Calculated properties

cubic O3Y2, N–vacancy defect pair (N_O–V_Y), charge +1, spin 1/2, on the Y site with 6 O at a mean 2.28 Å, about C1 symmetry, nucleus: Y with 6 O at 2.22 to 2.43 Å, 3.62 Å from the atom with the most spin | HSE06 hybrid DFT | integrated spin magnetization in the atom's Voronoi volume: 0.002 electrons | d-projected spin magnetization within the atom's PAW sphere: 0.002 electrons | N_f↑ − N_f↓ in the atom's PAW sphere: 0.001 electrons
bixbyite In2O3 (Ia-3), Ga on In's site next to N on O's site, charge 0, spin 1/2, on the In site with 6 O at a mean 2.19 Å, about C1 symmetry, nucleus: In with 5 O at 2.15 to 2.23 Å and 1 N at 2.18 Å, 2.18 Å from the atom with the most spin | r²SCAN on HSE06 geometries | integrated spin magnetization in the atom's Voronoi volume: -0.008 electrons
zinc-blende GaAs (F-43m), Si on Ga's site next to a vacancy of Ga, charge 0, spin 1, about C1 symmetry, nucleus: Ga with 4 As at 2.45 to 2.52 Å, 5.95 Å from the atom with the most spin | DD-PBE0 on HSE06 geometries (remark: the ground state is unsure) | integrated spin magnetization in the atom's Voronoi volume: 0.023 electrons
α-Al2O3 (R-3c), C–La defect pair (C_O–La_Al), charge -1, spin 1/2, about C1 symmetry, nucleus: C with 3 Al at 1.89 to 1.96 Å and 1 La at 2.32 Å, part of the defect and with the most spin | r²SCAN on HSE06 geometries | integrated spin magnetization in the atom's Voronoi volume: 0.739 electrons
HfZrO4 (Pc), Ga on Hf's site next to Si on Hf's site, polar orthorhombic phase, Hf and Zr in alternate (001) planes, charge 0, spin 1/2, about C1 symmetry, nucleus: Zr with 7 O at 2.04 to 2.33 Å, 3.45 Å from the atom with the most spin | PBEsol on HSE06 geometries (remark: a lower, rearranged state exists) | integrated spin magnetization in the atom's Voronoi volume: -0.001 electrons
zircon-type HfO4Si, Ti–H defect pair (Ti_Hf–H_i), charge 0, spin 1/2, about C1 symmetry, nucleus: Si with 4 O at 1.60 to 1.69 Å, 3.86 Å from the atom with the most spin | PBEsol on HSE06 geometries | integrated spin magnetization in the atom's Voronoi volume: 0.001 electrons
wurtzite GaN (P63mc), Mn on Ga's site next to Sc on Ga's site, charge +1, spin 3/2, about Cs symmetry, nucleus: Mn with 4 N at 1.85 to 1.96 Å, part of the defect and with the most spin | DD-PBE0 on HSE06 geometries | integrated spin magnetization in the atom's Voronoi volume: 2.954 electrons
monoclinic O2Zr (P2_1/c), C–Si defect pair (C_O–Si_Zr), charge -1, spin 1/2, on the O site with 4 Zr at a mean 2.21 Å, about C1 symmetry, nucleus: Si with 3 O at 1.66 to 1.73 Å and 1 C at 1.86 Å, part of the defect, 1.86 Å from the atom with the most spin | r²SCAN on HSE06 geometries (remark: this charge is never the stable one) | integrated spin magnetization in the atom's Voronoi volume: 0.001 electrons
monoclinic HfO2, Zr–H defect pair (Zr_Hf–H_i), charge 0, spin 1/2, about C1 symmetry, nucleus: Hf with 7 O at 2.06 to 2.25 Å, 3.23 Å from the atom with the most spin | PBEsol on HSE06 geometries (remark: this charge is never the stable one) | integrated spin magnetization in the atom's Voronoi volume: 0.096 electrons
β-N4Si3, P–Ti defect pair (P_Si–Ti_Si), charge -2, spin 1/2, about C1 symmetry, nucleus: Si with 4 N at 1.68 to 1.75 Å, 3.1 Å from the atom with the most spin, the lower in isotropic coupling's size of 2 such | r²SCAN on HSE06 geometries | integrated spin magnetization in the atom's Voronoi volume: 0.015 electrons
diamond cubic Si, B–Te defect pair (B_Si–Te_Si), charge 0, spin 1/2, about Cs symmetry, nucleus: Si with 3 Si at 2.33 to 2.34 Å and 1 Te at 2.66 Å, with the most spin, mean of 2 alike | DD-PBE0 on HSE06 geometries (remark: the cell is far too small for this state; sensitive to the k-mesh) | integrated spin magnetization in the atom's Voronoi volume: 0.079 electrons
zincblende GeSi, Ni atom occupying a Si lattice site (Ni_Si), an ordered alloy, charge -1, spin 1/2, about Cs symmetry, nucleus: Ge with 1 Ni at 2.35 Å and 3 Si at 2.39 to 2.44 Å, 2.35 Å from the atom with the most spin, mean of 2 alike | HSE06 hybrid DFT (remark: not the lowest state that a search found; not HSE06's ground state) | integrated spin magnetization in the atom's Voronoi volume: 0.038 electrons | net s-electron spin within the atom's projector augmented-wave sphere: 0.011 electrons | site-projected net spin of p character (PAW sphere): 0.004 electrons | d-projected spin magnetization within the atom's PAW sphere: -0.001 electrons
anatase O2Ti (I4_1/amd), Ni atom occupying a Ti lattice site (Ni_Ti), charge +1, spin 1/2, about Cs symmetry, nucleus: Ti with 6 O at 1.93 to 1.98 Å, 5.55 Å from the atom with the most spin | PBEsol on HSE06 geometries (remark: a lower, rearranged state exists) | integrated spin magnetization in the atom's Voronoi volume: -0.003 electrons
zincblende InP, N–vacancy defect pair (N_P–V_P), charge 0, spin 1/2, about C1 symmetry, nucleus: P with 4 In at 2.54 to 2.64 Å, 2.64 Å from the atom with the most spin, mean of 2 alike | DD-PBE0 on HSE06 geometries (remark: this charge is never the stable one) | integrated spin magnetization in the atom's Voronoi volume: 0.067 electrons
wurtzite AlN (P6_3mc), S–Ti defect pair (S_N–Ti_Al), charge +1, spin 1/2, about Cs symmetry, nucleus: Al with 4 N at 1.85 to 1.94 Å, 2.72 Å from the atom with the most spin | DD-PBE0 on HSE06 geometries | integrated spin magnetization in the atom's Voronoi volume: 0.006 electrons
cubic BN, C–vacancy defect pair (C_N–V_N), charge -1, spin 1/2, about Cs symmetry, nucleus: B with 3 N at 1.53 to 1.60 Å, with the most spin | HSE06 hybrid DFT | integrated spin magnetization in the atom's Voronoi volume: 0.297 electrons | net s-electron spin within the atom's projector augmented-wave sphere: 0.042 electrons | site-projected net spin of p character (PAW sphere): 0.151 electrons
4H-CSi, Cl–Ga defect pair (Cl_C–Ga_Si), 4H polytype, charge -1, spin 1/2, on the hexagonal site of C and the hexagonal site of Si, about C1 symmetry, nucleus: C with 4 Si at 1.87 to 1.90 Å, 4.38 Å from the atom with the most spin | r²SCAN on HSE06 geometries | integrated spin magnetization in the atom's Voronoi volume: 0.015 electrons
alpha-quartz O2Si (P3_221), C–S defect pair (C_Si–S_O), charge +1, spin 1/2, about C1 symmetry, nucleus: Si with 3 O at 1.61 Å and 1 S at 2.09 Å, 2.09 Å from the atom with the most spin | DD-PBE0 on HSE06 geometries | integrated spin magnetization in the atom's Voronoi volume: 0.007 electrons
zinc-blende GaP (F-43m), Si on Ga's site next to a vacancy of Ga, charge 0, spin 1, about Cs symmetry, nucleus: P with 4 Ga at 2.36 to 2.38 Å, 3.84 Å from the atom with the most spin, mean of 2 alike | r²SCAN on HSE06 geometries | integrated spin magnetization in the atom's Voronoi volume: 0.046 electrons
hexagonal La2O3 (P-3m1), Si atom occupying a La lattice site (Si_La), charge 0, spin 1/2, about Cs symmetry, nucleus: La with 7 O at 2.33 to 2.76 Å, 3.86 Å from the atom with the most spin, mean of 2 alike | r²SCAN on HSE06 geometries (remark: this charge is never the stable one; probably depends on the cell's size) | integrated spin magnetization in the atom's Voronoi volume: 0.007 electrons
β-Ga2O3 (C2/m), Li–Ti defect pair (Li_Ga–Ti_Ga), charge +2, spin 3/2, on the Ga site with 4 O at a mean 1.84 Å and the Ga site with 6 O at a mean 2.00 Å, about Cs symmetry, nucleus: Ga with 6 O at 1.93 to 2.06 Å, 4.4 Å from the atom with the most spin, mean of 2 alike | DD-PBE0 on HSE06 geometries (remark: the ground state is unsure) | integrated spin magnetization in the atom's Voronoi volume: -0.006 electrons
diamond-cubic Ge (Fd-3m), interstitial Cr atom (Cr_i), at the measured lattice, charge +1, spin 5/2, about Td symmetry, nucleus: Ge with 4 Ge at 2.45 to 2.51 Å and 1 Cr at 2.86 Å, 2.86 Å from the atom with the most spin, mean of 6 alike | HSE06 hybrid DFT | integrated spin magnetization in the atom's Voronoi volume: 0.042 electrons | net s-electron spin within the atom's projector augmented-wave sphere: 0.001 electrons | site-projected net spin of p character (PAW sphere): 0.007 electrons | d-projected spin magnetization within the atom's PAW sphere: 0.004 electrons
tetragonal GeO2, Hg atom occupying a Ge lattice site (Hg_Ge), charge 0, spin 1, about D2h symmetry, nucleus: Hg with 6 O at 2.06 to 2.08 Å, part of the defect and with the most spin | DD-PBE0 on HSE06 geometries | integrated spin magnetization in the atom's Voronoi volume: 0.531 electrons
tetragonal rutile O2Sn, W atom occupying a Sn lattice site (W_Sn), charge +1, spin 1/2, about D2h symmetry, nucleus: Sn with 6 O at 2.06 to 2.11 Å, 3.73 Å from the atom with the most spin, mean of 4 alike | DD-PBE0 on HSE06 geometries (remark: sensitive to the k-mesh) | integrated spin magnetization in the atom's Voronoi volume: 0.005 electrons